Computed values

perturbation theory (r2SCAN) run on orthorhombic AuBa₂P (Cmcm) finished: electronic dielectric constant supplied to AMSET = 14.4
perturbation theory (r2SCAN) run on tetragonal barium triselenide (P4̄2₁m), temperature: 600, bands: hse06, carriers: electrons, doping: 19 finished: electronic dielectric constant supplied to AMSET = 7.2
perturbation theory (r2SCAN) run on triclinic Tl₄Si₂Te₅Se (P1̄) finished: electronic dielectric constant supplied to AMSET = 11.4
perturbation theory (r2SCAN) run on half-Heusler VCoSn (F-43m), temperature: 300, bands: hse06, carriers: holes, doping: 19 finished: electronic dielectric constant supplied to AMSET = 27.5